First-principles data

LiPdF5 (C2/c) by HSE → calculated minimum direct energy gap 2.28 eV
Mg$_2$CaSb$_2$ (P$\bar{3}$m1) by HSE → calculated minimum direct energy gap 2.06 eV
WBe$_3$N$_4$ (Pmn2$_1$) by HSE → calculated minimum direct energy gap 4.54 eV, calculated band gap including spin-orbit coupling 4.13 eV, crystallographic density D$_x$ 6.27 g cm⁻³, formation energy with respect to competing phases 47 meV per atom
HgSrO$_2$ (R$\bar{3}$m) by HSE → calculated minimum direct energy gap 4.23 eV
BaAs$_2$O$_6$ (P$\bar{3}$1m) by HSE → calculated minimum direct energy gap 5.88 eV, crystallographic density D$_x$ 5.26 g cm⁻³, formation energy with respect to competing phases -46 meV per atom
CsGa5Sb6 (P42/nnm) by HSE → calculated minimum direct energy gap 1.11 eV
CaVO2 (R-3m) by HSE → calculated minimum direct energy gap 3.33 eV
WVSe$_2$S$_2$ (P$\bar{6}$m2) by HSE → calculated minimum direct energy gap 1.26 eV